DFT results

Compound; Space group; Case; Functional; Magnetization M [μB/atom]
L10 MnGa(110) slab; -; d_slab = 9.6 Å; DFT (PBE); 1.4
hcp Gd; P63/mmc; (0001) surface, 8.7 Å film; revPBE; 8.2